LDA gives Ta in Im-3m a near-Fermi-level density of states (DOS, window half-width ≈ 0.2 eV) of 1.282 states/eV per atom and a Fermi velocity averaged over the Fermi surface of 6.338 10⁵ m/s.
LDA gives Ni₂AlAs in Pmn2₁ (+1.6% biaxial strain in the (001) plane, other dimensions held) a near-Fermi-level density of states (DOS, window half-width ≈ 0.2 eV) of 0.296 states/eV per atom, a strain energy per atom of 7.606 meV per atom and a mean in-plane stress (negative in compression) of 5.786 GPa.
r²SCAN predicts that VGe₂Sb in R3m (+1.6% biaxial strain in the (0001) plane) has a near-Fermi-level density of states (DOS, window half-width ≈ 0.2 eV) of 0.730 states/eV per atom and a Fermi velocity averaged over the Fermi surface of 2.502 10⁵ m/s.
PBE predicts that IrO₂ in Fm3̄m (on the lattice of HfO2) has a near-Fermi-level density of states (DOS, window half-width ≈ 0.2 eV) of 0.471 states/eV per atom, a Fermi velocity averaged over the Fermi surface of 4.668 10⁵ m/s, an elastic stiffness constant C11 of 386.0 GPa, an elastic stiffness constant C12 of 108.0 GPa, an elastic stiffness constant C44 of -23.94 GPa and a largest atomic spin magnetic moment of 0.000 μB.
PBE gives CoNiSi₄ in R3̄m a near-Fermi-level density of states (DOS, window half-width ≈ 0.2 eV) of 0.179 states/eV per atom.
WC predicts that TiW2NbSi4 in Pmm2 has a near-Fermi-level density of states (DOS, window half-width ≈ 0.2 eV) of 0.484 states/eV per atom.
PBE gives PtPd₂NiGe₄ in Pm (+0.5% biaxial strain in the (001) plane) a near-Fermi-level density of states (DOS, window half-width ≈ 0.2 eV) of 0.315 states/eV per atom, a strain energy per atom of 0.425 meV per atom and a mean in-plane stress (negative in compression) of 0.856 GPa.
RPBE gives FeB-type HfSi in Pnma (+2.4% biaxial strain in the (100) plane) a near-Fermi-level density of states (DOS, window half-width ≈ 0.2 eV) of 0.228 states/eV per atom.
PBE gives HfNb₂VC₄ in R3m (+1% biaxial strain in the (0001) plane, other dimensions held) a near-Fermi-level density of states (DOS, window half-width ≈ 0.2 eV) of 0.433 states/eV per atom, a strain energy per atom of 4.472 meV per atom and a mean in-plane stress (negative in compression) of 6.453 GPa.
r²SCAN+rVV10 gives CdIn₂HfO₆ in P6̄m2 a near-Fermi-level density of states (DOS, window half-width ≈ 0.2 eV) of 0.106 states/eV per atom.
AM05 gives ordered Hf₀.₅Ti₀.₅NbN₂ in Pmm2 a near-Fermi-level density of states (DOS, window half-width ≈ 0.2 eV) of 0.419 states/eV per atom.
LDA predicts that TaMoS₂Se₂ in P3m1 (at 6 GPa) has a near-Fermi-level density of states (DOS, window half-width ≈ 0.2 eV) of 0.451 states/eV per atom.
r²SCAN+D3(BJ) gives TbAl₄ in Imma (-3% biaxial strain in the (001) plane) a near-Fermi-level density of states (DOS, window half-width ≈ 0.2 eV) of 0.556 states/eV per atom, a spin polarization near the Fermi level of -56.05 % and a largest atomic spin magnetic moment of 6.060 μB.
When Cu (Fm-3m) is measured, the shear modulus is 46 GPa (99.90% pure), the Young's modulus is 124 GPa (wire), the C11 is 168.4 GPa (single crystal, 300 K, adiabatic) and the C12 is 122.1 GPa (single crystal, 298 K). PBEsol gives Cu a near-Fermi-level density of states (DOS, window half-width ≈ 0.2 eV) of 0.298 states/eV per atom, a Fermi velocity averaged over the Fermi surface of 10.94 10⁵ m/s, a Voigt–Reuss–Hill shear modulus of 58.44 GPa, a Hill Young's modulus EH of 156.8 GPa, an elastic stiffness constant C11 of 205.2 GPa and an elastic stiffness constant C12 of 145.6 GPa.
PBE predicts that Nb₃Mo₃PtAl in Pmm2 (-2% uniaxial strain along [100]) has a near-Fermi-level density of states (DOS, window half-width ≈ 0.2 eV) of 1.132 states/eV per atom.
PBE+SOC predicts that WC-type MoP has a near-Fermi-level density of states (DOS, window half-width ≈ 0.2 eV) of 0.409 states/eV per atom and a Fermi velocity averaged over the Fermi surface of 5.931 10⁵ m/s.